Ni occupying the Al site at the (211) twin boundary in θ-CuAl2, 1.36 solute atoms per nm² | DFT (PBEsol) (remark: not checked against measurements; may include another fault beside the boundary) | most-stable-site segregation energy, bulk CuAl2 same-site reference, negative when bound: -0.78 eV